When the reaction Ta-N + HBr → Ta-Br + H-N of one molecule with one Ta-N bond in non-crystalline Ta3N5 (after reaction at a single typical 2.18 Å bond, target Ta originally 6-fold coordinated by N, leaving N 3-fold by Ta at 92° and 95° to the bond) is calculated with r2SCAN+rVV10 (remark: a learned potential made the glass; other bonds change too; the molecule falls apart with no barrier; the attacked bond doesn't fully break), the atoms-in-molecules (AIM) charge on the Ta undergoing attack is 2.51 e, the net atomic charge of the leaving N from Bader analysis is -1.47 e, the net atomic charge of the molecule's Br from Bader analysis is -0.59 e and the net atomic charge of the transferred H from Bader analysis is 0.42 e.